formula & symmetry & case & functional & remark & ΔH$_f$ [eV atom⁻¹] & experiment \\
\hline
BaLaNi$_2$O$_6$ & P4/mmm, #123 & - & PBEsol & doubtful: it includes the strain energy of another functional's geometry & -1.94 & - \\
Ga$_3$Pb & Pm-3m, #221 & - & LDA & doubtful: it includes the strain energy of another functional's geometry & 0.15 & - \\
PdNiGe4 & R-3m & - & PET-OMat-S (machine-learned potential) & - & -0.18 & - \\
rhombohedral CsPbF$_3$ & - & - & PET-MAD-S 1.6 (machine-learned potential) & - & -2.73 & - \\
AuGaTe$_2$ & P4/mmm, #123 & P4/mmm chemical order, 50% hetero-pairs & PBEsol & doubtful: it includes the strain energy of another functional's geometry & -0.15 & - \\
W2Zr2Se7Te & P3m1 & - & rev-vdW-DF2 & - & -0.76 & - \\
CeCuZn & Imm2, #44 & - & PBE+D3(BJ) & doubtful: it includes the strain energy of another functional's geometry & -0.16 & - \\
ScGe$_2$SbSe$_5$ & P3m1, #156 & - & PET-OMat-S (machine-learned potential) & doubtful: it includes the strain energy of another functional's geometry & -0.62 & - \\
Pb2BiVO6 & P4/mmm & - & PBE & not the ground state; doubtful: it includes the strain energy of another functional's geometry & -1.31 & - \\
InAl2Sb3 & P3m1 & - & PBE & - & -0.14 & - \\
Pt$_3$PdGeSi$_3$ & Pm, #6 & - & PET-OMat-S (machine-learned potential) & - & -0.59 & - \\
Al2O3 & R-3 & - & PBEsol & - & -3.08 & Al2O3 (α, R-3c): formation enthalpy = -399 kcal/mol (298 K) \\
B2 AuZn & Pm-3m & - & PET-OMat-S (machine-learned potential) & - & -0.22 & formation enthalpy = -46.1 kJ/mol (298 K) \\
Al$_2$AsBi & R3m, #160 & - & PBEsol & - & -0.10 & - \\
Ta$_2$WN$_3$ & P3, #143 & - & r2SCAN & - & -0.96 & - \\
AuCuSnBi & P3m1, #156 & - & PBEsol & - & -0.07 & - \\
NbWO4 & Cmmm & - & AM05 & - & -2.23 & - \\
ordered WSe$_{0.5}$Te$_{1.5}$ & Imm2, #44 & Imm2 chemical order, 36% hetero-pairs & LDA & - & -0.11 & - \\
Sn2SiGe3 & P3m1 & - & vdW-DF & doubtful: it includes the strain energy of another functional's geometry & 0.16 & - \\
Ti3Nb & Pm-3m & - & PBE & - & 0.08 & - \\
GeZrO$_4$ & P-4m2, #115 & - & r2SCAN & doubtful: it includes the strain energy of another functional's geometry & -2.54 & - \\
Y$_3$AlO$_6$ & R-3, #148 & - & LDA & - & -3.71 & - \\
MoReS$_2$Se$_2$ & P3m1, #156 & - & PW91 & doubtful: it includes the strain energy of another functional's geometry & -0.47 & - \\
CoNi$_2$Al$_2$ & Imm2, #44 & - & MACE-MPA-0 (machine-learned potential) & - & -0.28 & - \\